formula	symmetry	system	functional	remark	result
the aqueous cleavage of the Al-O bond of Al(OH)F(H2O)-OAl(OH)2(H2O) (a cluster model of Al2O3) by H3PO4	-	3 further explicit waters, etchant at 1 mol/L, a path on which the metal first binds the new group	r²SCAN-D4/SMD//B3LYP-D4	this method missed its lab check; includes the metal's uptake of water; the metal may hold too few waters; forms with a further bridge, which can be much lower, were left out	free energy of the pre-reaction complex with respect to the isolated reactants at 25 °C -34.2 kJ/mol; first transition-state free energy referenced to the reactants at infinite separation (aluminum–oxygen bond formation, 25 °C) -11.8 kJ/mol; Gibbs free energy of the intermediate (bond intact, new non-water ligand on the metal) relative to the separated reactants at 25 °C -73.0 kJ/mol; free energy of the second transition state (Al–O bond breaking and hydrogen transfer) with respect to the isolated reactants at 25 °C -27.3 kJ/mol; ΔG of the product complex vs. separated reactants (25 °C) -43.2 kJ/mol
the gas-phase oxidative addition IrCp(CO) + NH3 → IrH(NH2)Cp(CO)	-	-	PBE0-D3(BJ)//ωB97X-D3(BJ)	the same calculation in ωB97M-V missed its lab check on activation energies; strong spin-orbit coupling is left out	singlet TS enthalpy relative to isolated reactants (T = 298 K) -51.9 kJ/mol
4H-SiC	P63mc	Be on Si's site, 4H polytype, hexagonal (h) Si site, charge -2, no free-carrier scattering, 1e20 defects/cm³	PBEsol (partly with r²SCAN force constants) + T-matrix and Boltzmann transport	the same calculation in r2SCAN missed its lab check on dopants that give free carriers; the defect's scattering is probably a little low; the change in the bonds probably reaches beyond the atoms calculated	mean defect scattering rate of 2 THz phonons 0.064 ns⁻¹; mean defect scattering rate of 3 THz phonons 0.30 ns⁻¹; mean defect scattering rate of 4 THz phonons 0.91 ns⁻¹; mean defect scattering rate of 6 THz phonons 4.9 ns⁻¹; mean defect scattering rate of 8 THz phonons 28 ns⁻¹; mean defect scattering rate of 12 THz phonons 81 ns⁻¹
bare (110) face of NiAl	-	C atom (bonded to N and 2 C; 3.2 Å above the adsorbate-free surface's top heavy atom) of intact adsorbed benzotriazole, surface coverage 1.08 nm⁻²	PBEsol ΔSCF on r²SCAN+rVV10 geometries	not checked against measurements	core-level C 1s binding-energy shift (relative to C bonded to N and 2 C in gaseous benzotriazole, 1.38, 1.40 and 1.41 Å from its heavy neighbours, after adding the adsorbate-free surface's work function) -0.45 eV
rutile TiO2 with 1 Sc for Ti and 1 Cl for O in 8 formula units	-	lowest arrangement found, stress-free, space group Cm, the ideal rutile cell's axes a ≤ b	PBEsol	not checked against measurements; undoped rutile TiO2 comes out much too soft; includes local shifts around the defects	average polar displacement of Ti along a 0.096 Å; mean polar off-centring of titanium along the b axis 0.056 Å; avg. Ti polar shift ∥ c 0.000 Å
low-density a-InGaZnO4 (ρ = 5.24 g/cm³)	-	O atom (neighbours Zn at 1.97 Å (which has 4 O), In at 2.07 Å (6 O), In at 2.14 Å (5 O)), non-defective cell, melt-quench realization 3, spectrum broadened by 1 eV, photon energies calibrated using the experimental ZnO peak	r²SCAN with a full core hole	such values missed their lab check; a learned potential made the glass	O K-edge XANES peak energy (peak 5 of 5) 547.3 eV
Re at the Σ3 (111)[1-10] symmetric tilt grain boundary in bcc Mo	-	one solute atom per 0.69 nm²	r2SCAN	this method missed its lab check	solute segregation energy to the lowest-energy site from a substitutional site in bulk Mo (negative if bound) -0.48 eV
fluorinated wurtzite ZnO(0001), with 5.6 bridging F per nm²	-	etch step *ZnF2 + HCl(g) → *ZnF2-Cl + H (on 1 F) (HCl splitting its H-Cl bond), 1.08 nm² cell	RPBE//r²SCAN+rVV10	not checked against measurements; other bonds change too; the polar slab has an unscreened field; the product isn't quite the equation's	E(product) − E(separated reactants) -0.53 eV